Simulation summary

We ran r2SCAN+rVV10 on polar orthorhombic (Pca21) Hf0.5Zr0.5O2 with La on 6.25% of the cation sites and Ta on 6.25% of the cation sites ((001) film at +2% biaxial strain, one quasi-random Hf14Zr14La2Ta2O64 cell) and found that its effective coordination of Ta atoms is 6.1, its average length of bonds to Ta is 2.038 Å, its effective coordination of O atoms is 3.2 and its average length of bonds to O is 2.145 Å.